First-principles data

When shandite-type Ni3Pb2Se2 (R-3m) (+1.5% biaxial strain in the (10-10) plane, other dimensions held) is calculated with PBE, the density of states within about 0.2 eV of the Fermi energy is 0.543 states/eV per atom, the strain energy is 3.336 meV atom⁻¹ and the mean in-plane stress (negative in compression) is 1.730 GPa.

We ran optB86b-vdW on perovskite-type Mn₄C (-3% equibiaxial strain in (111), other strain components zero) (remark: doubtful) and found that its density of states within about 0.2 eV of the Fermi energy is 0.824 states/eV per atom, its spin polarization ratio near the Fermi energy is 51.37 %, its largest atomic spin magnetic moment is 2.874 μB, its strain energy is 33.95 meV atom⁻¹ and its mean in-plane stress (negative in compression) is -18.31 GPa.

When TiTaVSi6 (P2) (+3% uniaxial strain along [010]) is calculated with PBEsol, the density of states within about 0.2 eV of the Fermi energy is 0.323 states/eV per atom, the strain energy is 15.60 meV atom⁻¹ and the σ_uniaxial (tensile > 0) is 12.17 GPa.

We ran optB88-vdW on antiperovskite La₃InN (Pm-3m) (-3% equibiaxial strain in (001), other strain components zero) and found that its density of states within about 0.2 eV of the Fermi energy is 0.473 states/eV per atom, its strain energy is 27.88 meV atom⁻¹ and its mean in-plane stress (negative in compression) is -5.843 GPa.

When RuTl₂ (I4₁/amd) is calculated with r2SCAN+D3(BJ)-ATM+SOC, the density of states within about 0.2 eV of the Fermi energy is 0.574 states/eV per atom.

We ran revPBE on 1T-titanium ditelluride (-1.2% uniaxial deformation along [1-100]) and found that its density of states within about 0.2 eV of the Fermi energy is 0.471 states/eV per atom and its Fermi-surface average of vF is 4.670 10⁵ m/s.

We ran PW91 on Au2Sb (P4/nmm) and found that its density of states within about 0.2 eV of the Fermi energy is 0.440 states/eV per atom.

We ran r2SCAN+rVV10 on Pt3Al (Pm-3m) (-0.8% biaxial strain in the (001) plane) and found that its density of states within about 0.2 eV of the Fermi energy is 0.641 states/eV per atom and its Fermi-surface average of vF is 4.000 10⁵ m/s.

We ran revPBE on Hf₂MoCN₂ (P3m1) (biaxially strained by -1% in the (0001) plane) and found that its density of states within about 0.2 eV of the Fermi energy is 0.344 states/eV per atom.

When CaTaNb₂O₆ (Amm2) is calculated with PBE, the density of states within about 0.2 eV of the Fermi energy is 0.278 states/eV per atom.

We ran r2SCAN+rVV10 on Sr2BiTaO6 (P4/mmm) and found that its density of states within about 0.2 eV of the Fermi energy is 0.097 states/eV per atom.

We ran PBEsol on Sr2TiMnO6 (P4/mmm) (remark: not the ground state; doubtful) and found that its density of states within about 0.2 eV of the Fermi energy is 0.090 states/eV per atom and its spin polarization ratio near the Fermi energy is 94.17 %.